First-principles data

cubic strontium titanium trioxide in Pm-3m, no. 221, cubic perovskite structure, in tension along [110], other stresses relaxed
functional: DFT (r2SCAN)
remark: in r2SCAN the structure is unstable, or nearly so, even before it's strained; run without spin, though a magnetic state lies lower at the highest stress
length of the most stretched Sr–O bond at 0% tensile strain: 2.762 Å
length of the most stretched Sr–O bond at 1% tensile strain: 2.790 Å
length of the most stretched Sr–O bond at 2.5% tensile strain: 2.831 Å
length of the most stretched Sr–O bond at 5% tensile strain: 2.900 Å
length of the most stretched Sr–O bond at 7.5% tensile strain: 2.969 Å
length of the most stretched Sr–O bond at 10% tensile strain: 3.038 Å